At the HSE06 level, the Cu-Pd-Sn compound Cu₄PdSn (C2) (remark: without LO-TO splitting) shows a highest optical phonon frequency at Γ of 221 cm-1. At the PET-OMat-S (machine-learned potential) level, Na2LiPSe4 (I-4) (remark: without LO-TO splitting) shows a highest optical phonon frequency at Γ of 404 cm-1. At the PBEsol level, the Cd-Nb-Au compound Cd₃NbAu₄ (P4/mmm) (remark: without LO-TO splitting) shows a highest optical phonon frequency at Γ of 195 cm-1. At the MACE-MPA-0 (machine-learned potential) level, the Rh-Co-Ni compound RhCo₄Ni (P3m1) (remark: without LO-TO splitting) shows a highest optical phonon frequency at Γ of 256 cm-1. According to PBEsol, TaIr3 (I4/mmm) (remark: without LO-TO splitting) has a highest optical phonon frequency at Γ of 190 cm-1. At the r2SCAN+D3(BJ) level, C₂Cl₄N₃P (Cmcm) (at 2 GPa) (remark: without LO-TO splitting) shows a highest optical phonon frequency at Γ of 1554 cm-1. According to MACE-MPA-0 (machine-learned potential), the Ru-Pd-Ni compound Ru₄Pd₄Ni (I4/mmm) (remark: without LO-TO splitting) has a highest optical phonon frequency at Γ of 193 cm-1. According to PET-MAD-S 1.6 (machine-learned potential), Li₂Ba₂SbBi (P6̄m2) (remark: without LO-TO splitting) has a highest optical phonon frequency at Γ of 317 cm-1. According to PBEsol, the Nb-Ni-Ru compound Nb₈Ni₃Ru (C2/m) (remark: without LO-TO splitting) has a highest optical phonon frequency at Γ of 261 cm-1. According to PET-OMat-S (machine-learned potential), Ni2CdZnSe4 (I-42m) (remark: without LO-TO splitting) has a highest optical phonon frequency at Γ of 249 cm-1. According to HSE06+D3(BJ), C12H12O4 (C2/m) (at 1.5 GPa) (remark: without LO-TO splitting) has a highest optical phonon frequency at Γ of 3222 cm-1. According to PET-OMAD-S (machine-learned potential), In₅AlN₄Sb₂ (P3m1) (remark: without LO-TO splitting) has a highest optical phonon frequency at Γ of 734 cm-1.